Computed values

1. Cr2P [Fm-3m]: DFT-r2SCAN (remark: doubtful) elastic Debye temperature 501.1 K
2. Sc₂Rh₄PbAl [P4/mmm]: HSEsol elastic constant C33 264.5 GPa, elastic constant C44 96.37 GPa, Poisson's ratio (Hill average) 0.287, longitudinal speed of sound in a polycrystal 5.548 km/s, transverse speed of sound in a polycrystal 3.034 km/s, elastic Debye temperature 404.5 K
3. ordered W₀.₅Mo₀.₅O₃, 2D form, +1.6% in-plane biaxial strain: LDA+SOC (remark: doubtful) ionization energy 8.6 eV
4. AgZnGaS₃ [Cm], +2% biaxial strain in (001), no Poisson relaxation: DFT (LDA) electron effective mass 0.12 electron masses